Within GW (G0W0 from PBE), As1 Ca1 I1 Mg1 (Pmm2) (biaxial ε∥ = +1%, (001) plane) is found to have a theoretical smallest direct gap of 2.331 eV.
ZnSiN2 (zinc silicon nitride) (P3m1) (biaxially strained by +1.5% in the (0001) plane, cell otherwise fixed) was studied in LAK, where its theoretical smallest direct gap equals 1.206 eV.
Within LAK, Li2BiNbO6 (R-3) (on the lattice of Li2TaNbO6) is found to have a theoretical smallest direct gap of 2.450 eV.
Within HSE06 hybrid DFT, Mg2SSe (R3m) is found to have a theoretical smallest direct gap of 3.748 eV.
Al1 B2 Ga1 N4 (R3m) was studied in vdW-DF-C09, where its theoretical smallest direct gap equals 3.775 eV.
Mg2SO4 (P2/c) was studied in DFT (PBEsol), where its theoretical smallest direct gap equals 1.452 eV.
Ge3 O8 Pb5 (Cm) (P = 1 GPa) was studied in rev-vdW-DF2, where its theoretical smallest direct gap equals 1.190 eV.
As measured, unstrained Ga0.5In0.5P (alloy, F-43m) has a band gap of 1.9 eV (298 K, direct, random alloy (disordered Ga/In)). InGaP2 (P3m1) (+3.6% shear strain between [1-100] and [11-20]) was studied in PBE0@PBE, where its theoretical smallest direct gap equals 2.007 eV.
Within DFT (PBE), Ga3 O6 Sc1 (Cm) (P = 4 GPa) is found to have a theoretical smallest direct gap of 2.742 eV.
Experimentally, GaP0.8As0.2 (alloy, F-43m) has a smallest direct gap of 2.44 eV (polycrystal, 1e+17 carriers per cm³, 300 K, electroreflectance). Within DFT (PBE), Ga5P4As (R3m) is found to have a theoretical smallest direct gap of 1.329 eV.
SnGe3Se4 (Pm) (-1% uniaxial strain along [100]) was studied in GW (G0W0 from PBEsol), where its theoretical smallest direct gap equals 1.067 eV.
Within HSE06@PBE, Mo2SSe3 (P-6m2) is found to have a theoretical smallest direct gap of 1.507 eV.
CdSnO2 (P4mm) was studied in PBE0@PBE, where its theoretical smallest direct gap equals 2.437 eV.
Within r²SCAN+D4, Br1 Cs2 I1 O6 (Cm) (biaxial ε∥ = -1%, (001) plane) is found to have a theoretical smallest direct gap of 3.408 eV.
ordered Sn1.5Ge1.5N4 (R3) was studied in DFT-LDA, where its theoretical smallest direct gap equals 0.847 eV.
In the lab, GaN (F-43m) shows a band gap of 3.23 eV (zincblende, 298 K). zinc-blende gallium nitride was studied in PBE0@PBE, where its theoretical smallest direct gap equals 3.387 eV.
Hf1 S7 Se1 Sn3 (P3m1) (P = 4.5 GPa) was studied in PBE+D3(BJ), where its theoretical smallest direct gap equals 1.026 eV.
CaPbF4 (R-3m) was studied in HSE06@PBE, where its theoretical smallest direct gap equals 6.214 eV.
Within HSE06@PBE, Mo1 O9 W2 (Cmmm) is found to have a theoretical smallest direct gap of 2.583 eV.
CaBe2CS (P3m1) was studied in GW (G0W0 from LDA), where its theoretical smallest direct gap equals 3.286 eV.
Within DFT (PBE), Si11 Sn1 (Cm) is found to have a theoretical smallest direct gap of 0.365 eV.
Within DFT-LDA, ordered Ge0.5Si2.5N4 (I-4) (biaxially strained by +3% in the (001) plane, cell otherwise fixed) is found to have a theoretical smallest direct gap of 3.272 eV.
Ge1 Si2 (Cm) (biaxial ε∥ = -0.75%, (001) plane) was studied in HSE06@PBE, where its theoretical smallest direct gap equals 1.207 eV.
ordered AlP0.75As0.25 (P-4m2) was studied in HSE06@PBE, where its theoretical smallest direct gap equals 2.255 eV.